Simulation summary

compound	space group	case	theory	remark	result
ordered Mg0.5Cd0.5O(10-17)	R-3m, rhombohedral	a half layer of Cd termination above O, from the bulk band edges	r²SCAN	-	electron affinity 2.9 eV
α-Al2O3	R-3c	La on Al's site next to Zn on Al's site	PBE0	-	transition level above valence band (+1/0) 1.07 eV; transition level above valence band (0/-1) 2.04 eV
m-HfO2	-	Sr_Hf-Ti_Hf associate	HSE06	the host may rearrange around Sr_Hf–Ti_Hf(+1); a lower state of Sr_Hf–Ti_Hf(+1) may be missing; shallow levels aren't counted	highest stable charge 1 e
HfSiO4	I41/amd	Cl migration by the interstitial mechanism, zircon-type, charge -1	HSE06	In r2SCAN a form with the displaced host atom further from the guest, or the host further rearranged, lies up to 0.6 eV below the lowest compact form	migration barrier (along [0 0 1]) 0.10 eV
AuScSnSeS2	Cmcm	(010) surface, ending in Sn over Au	r²SCAN	-	tensile surface stress averaged over directions 0.3 N/m
Ge-I	-	Bi_Ge-Bi_Ge associate	HSE06	-	binding energy (positive if they attract) (Bi_Ge(+1) + Bi_Ge(+1) → Bi_Ge–Bi_Ge(+2)) -0.35 eV; binding energy (positive if they attract) (Bi_Ge(+1) + Bi_Ge(+1) + 2 e⁻ → Bi_Ge–Bi_Ge(0)) 0.24 eV
Mg1 Mn1 Se2(001)	P-4m2, tetragonal	a half layer of Mg termination above Se	r2SCAN+rVV10	-	outer atoms move out from slab middle (Mg) -2.23 Å
ordered Sr0.2Ca0.8Se(31-2)	C2/m, monoclinic	SrCa4Se5 termination above SrCa4Se5	r2SCAN+rVV10	-	surface energy 0.6 J/m2